Simulation summary

Si-N bond breaking by H2O (NH$_3$-assisted, aqueous, Si3N4 cluster model Si(NHSiH$_3$)(NH$_2$)$_2$-NHSiH$_3$), 3 further explicit waters, etchant at 1 mol/L, associative path; ωB97M-V/C-PCM//B3LYP-D4 (remark: this method missed its lab check; in ωB97M-V/SMD it lies below a neighboring minimum, so is no barrier from that side); Gibbs energy of the second transition state relative to the separated reactants (2 H transfers, 25 °C) 74.4 kJ/mol; Gibbs energy of the fourth transition state relative to the separated reactants (Si-N breaks, 25 °C) 50.6 kJ/mol
the aqueous cleavage of the Ge-O bond of Ge(GeH3)(OH)2-OGeH3 (a cluster model of germanium's native oxide) by water, 3 further explicit waters, in pure water, associative path; LC-ωPBE-D3(BJ)/SMD//B3LYP-D4 (remark: this method missed its lab check; in ωB97M-V/SMD it lies below a neighboring minimum, so is no barrier from that side); Gibbs energy of the second transition state relative to the separated reactants (Ge-O breaks, 25 °C) 39.8 kJ/mol